First-principles data

formula; space group; measured; method; result
tetragonal Fe; I4/mmm; Fe (fcc, Fm-3m): ordered moment = 0.7 μB (for Fe, metastable fcc phase); DFT-PBEsol; "DOS within ~0.4 eV of EF 1.319 states/eV per atom; largest local magnetic moment (spin contribution) 1.209 Bohr magnetons"
tetragonal VO₂; I4/m; -; DFT-r2SCAN; "DOS within ~0.4 eV of EF 0.399 states/eV per atom; degree of spin polarisation around EF 99.96 %; largest local magnetic moment (spin contribution) 1.108 Bohr magnetons"